{"compound": "the gas-phase oxidative addition Rh(CH2CHCH2)(CO)2 + CH3CH2I → Rh(CH2CHCH2)(C2H5)I(CO)2", "method": "ωB97X-D3(BJ)", "Hirshfeld charge on the Rh in the product [e]": 0.32}
{"compound": "formation of Rh(CH2CHCH2)(SiH3)2(CO)2 from Rh(CH2CHCH2)(CO)2 and Si2H6 by gas-phase oxidative addition", "method": "ωB97X-D3(BJ)", "Hirshfeld charge on the Rh in the product [e]": 0.21}
{"compound": "formation of RhH(SiHCl2)Cl(CO) from RhCl(CO) and SiH2Cl2 by gas-phase oxidative addition", "method": "ωB97X-D3(BJ)", "Hirshfeld charge on the Rh in the product [e]": 0.28}
{"compound": "formation of Rh(CH2CHCH2)(SiH3)2(CO) from Rh(CH2CHCH2)(CO) and Si2H6 by gas-phase oxidative addition", "method": "ωB97X-D3(BJ)", "remark": "the bond is only partly broken in the product", "Hirshfeld charge on the Rh in the product [e]": 0.19}